hexagonal Gd2O3 [P-3m1], (0001) surface, 5.8 Å film | PBEsol | specific surface energy 0.9 J/m^2
La₃Co₂Ga₃(010) [C2/m], thickness t = 4.4 Å | r2SCAN | specific surface energy 1.1 J/m^2
LaPd₂GeSb(110) [P4/nmm], thickness t = 8.9 Å | mBEEF (remark: doubtful: it includes the strain energy of another functional's geometry) | specific surface energy 1.0 J/m^2
Y₂CuO₄(110) [Cmce], thickness t = 9.8 Å | HSE06 (remark: doubtful: it includes the strain energy of another functional's geometry) | specific surface energy 1.5 J/m^2